DFT results

zinc blende Ge₀.₅Si₀.₅, Ir at the Ge position, ordered approximant, zero net defect charge, unpaired electrons: 1
functional: r²SCAN
distance from Ir to Si (the 3 nearest Si): 2.31 Å
stretching force constant between Ir and Si (the 3 nearest Si): 10.9 eV/Å²
distance from Ir to Si (the 4th nearest Si): 2.33 Å
stretching force constant between Ir and Si (the 4th nearest Si): 10.2 eV/Å²